First-principles data

TiAl2 (I41/amd) was studied in r²SCAN+rVV10, where its average DOS within approximately ±0.4 eV of the Fermi level equals 0.415 states/eV per atom.
Within DFT-HSE06, Ta substituting for Ti in MgTiIrGa (F-43m) (1 in 16) (remark: doubtful: it includes the strain energy of another functional's geometry) is found to have a substitution energy of 1.89 eV.
Sc2TeS (P63/mmc) was studied in DFT-r2SCAN, where its formation enthalpy equals -1.79 eV/atom.
Within PBEsol+DMFT, hexagonal CaYRh4Sn2 (P-6m2) is found to have a largest long-lived d-shell local moment in the paramagnetic state of 0.053 μ_B, a largest instantaneous d-electron local moment of 1.139 μ_B and a quasiparticle mass enhancement factor m*/mb of 1.085.
Within rSCAN, neutral antisite Zr on the Mg sublattice (ZrMg) (next to 10 Mg and 2 Zr) in hexagonal CaMg14Zr (P-6m2) (32-atom cell) is found to have an average DOS within approximately ±0.4 eV of the Fermi level of 0.580 states/eV per atom.
Cl substituting for B in YB6 (Pm-3m) (1 in 24) was studied in DFT-HSE06 (remark: doubtful), where its substitution energy equals 4.53 eV.
A sheet of monoclinic In2Ga2S3Se (Cm) (1 layer) was studied in DFT (LDA) (remark: doubtful: it includes the strain energy of another functional's geometry), where its formation enthalpy equals -0.58 eV/atom.
A substitutional Ag impurity at the Si site (AgSi) in wadsleyite (Mg2SiO4) (1 in 8) was studied in DFT-HSE06, where its unit-cell parameter a equals 5.750 Å, its b equals 11.54 Å, its lattice parameter c equals 8.336 Å, its average distance from the dopant site to its 4 nearest neighbors equals 2.040 Å and its relative change in mean atomic volume equals 2.768 %.